Calculated properties

Q: What does HSE06 give for an oxygen vacancy near the a-Al2O3/β-Ga2O3(-201) interface (interface 1, depth 1.1 Å into a-Al2O3, 3 aluminum neighbors) (remark: one site in one model; a metastable level; this method missed its lab check)?
A: The (+1/0) charge transition level above the VBM of β-Ga2O3 is 3.32 eV, the transition level below conduction band of β-Ga2O3 (+1/0) is 0.88 eV, the (+1/0) charge transition level above the VBM of amorphous Al2O3 is 2.64 eV and the E_CBM(a-Al2O3) − ε(+1/0) is 2.80 eV.